Q: What does r²SCAN+U shifted to the HSE06 gap give for ZnCrSnF$_{6}$ (Cc)?
A: The refractive index at 589 nm (at 42° from a) is 1.62, the refractive index at 589 nm (at 37° from c) is 1.63 and the refractive index at 589 nm (along b) is 1.64.

Q: What does r²SCAN+U shifted to the HSE06 gap give for HfVSi$_{2}$O$_{7}$ (C2)?
A: The refractive index at 589 nm (at 4° from c) is 1.78, the refractive index at 589 nm (along b) is 1.84 and the refractive index at 589 nm (nearly perpendicular to the bc plane) is 1.84.

Q: What does r²SCAN shifted to the HSE06 gap give for Li$_{2}$PbPuS$_{4}$ (P2/m)?
A: The refractive index at 589 nm (at 54° from c) is 2.59, the refractive index at 589 nm (along b) is 2.84 and the refractive index at 589 nm (at 33° from a) is 2.91.

Task: estimate the r²SCAN shifted to the HSE06 gap result for YAgF4 (Pnma).
Answer: refractive index at 589 nm (along a) 1.65, refractive index at 589 nm (along b) 1.65 and refractive index at 589 nm (along c) 1.64

Task: estimate the r²SCAN+rVV10 shifted to the HSE06 gap result for Rb$_{3}$La$_{2}$SmTe$_{6}$ (C2/m).
Answer: refractive index at 589 nm (perpendicular to the ab plane) 2.54, refractive index at 589 nm (along b) 2.80 and refractive index at 589 nm (along a) 2.80

Q: What does r²SCAN+rVV10 shifted to the HSE06 gap give for C$_{6}$H$_{5}$BrN$_{2}$O$_{2}$ (Pna2$_{1}$)?
A: The refractive index at 589 nm (along a) is 2.13, the refractive index at 589 nm (along b) is 2.46 and the refractive index at 589 nm (along c) is 1.75.

Q: What does r²SCAN shifted to the HSE06 gap give for Na2HoYS4 (P2/m)?
A: The refractive index at 589 nm (perpendicular to the ab plane) is 2.22, the refractive index at 589 nm (along b) is 2.35 and the refractive index at 589 nm (along a) is 2.35.

Task: estimate the r²SCAN+rVV10 shifted to the HSE06 gap result for CsSnICl$_{2}$ (P2$_{1}$/m).
Answer: refractive index at 589 nm (perpendicular to the ab plane) 1.91, refractive index at 589 nm (along b) 1.98 and refractive index at 589 nm (along a) 2.67